Simulation summary

HSE gives Mg₃S₃Cl₄ (Cm) a calculated lowest direct bandgap of 3.02 eV.

r²SCAN predicts that Zr6Ti12TaSbO40 (P2) has a calculated lowest direct bandgap of 1.58 eV.

HSE gives TiCs₂S₃ (Cmcm) a calculated lowest direct bandgap of 2.23 eV and a calculated electronic band gap E_g with SOC included of 2.23 eV.

r2SCAN+rVV10 predicts that Ga₂Mg₂Se₅ (P3̄m1) has a calculated lowest direct bandgap of 0.94 eV.

HSE gives TiMgN₂ (R3̄m) a calculated lowest direct bandgap of 2.59 eV, a D_calc of 4.30 g/cm³ and a formation energy with respect to competing phases of -122 meV/atom.

In the lab, Hf0.5Ti0.5O2 (orthorhombic, Pbcn) shows an optical gap of 3.42 eV (film, as deposited, indirect allowed transition, XPS Hf:Ti 0.48:0.52, optical absorption). HSE predicts that ordered Hf₀.₅Ti₀.₅O₂ (P2/c) has a calculated lowest direct bandgap of 4.98 eV and a calculated electronic band gap E_g with SOC included of 4.93 eV.

Experiment gives ZrSiO4 (I41/a) a density of 5.16 g/cm³ (reidite, scheelite type). HSEsol predicts that reidite (ZrSiO₄) (I4₁/a) has a calculated lowest direct bandgap of 6.17 eV, a D_calc of 5.29 g/cm³ and a formation energy with respect to competing phases of 58 meV/atom.

HSEsol gives Ti₂PbBaO₆ (I4mm) a calculated lowest direct bandgap of 3.62 eV, a calculated electronic band gap E_g with SOC included of 3.10 eV, a D_calc of 7.16 g/cm³ and a formation energy with respect to competing phases of 4 meV/atom.